Computed values

the PtFeO$_2$ (11-20) surface (R-3m, #166) (4.2 Å thick film) was studied in PBEsol (remark: doubtful), where its surface energy γ equals 1.5 J m-2.
Pb substituting for Tl in NaTlO (Pmmn) (1 in 8) was studied in r²SCAN, where its lattice parameter along the a axis equals 3.458 Å, its b-axis lattice constant equals 4.473 Å, its lattice constant c equals 7.929 Å, its mean distance between the dopant and its 2 nearest neighbours equals 2.220 Å and its relative variation of the volume per atom equals 1.014 %.